First-principles data

Within HSE06, ZnHfO3 in R3c is found to have a calculated band gap of 5.34 eV.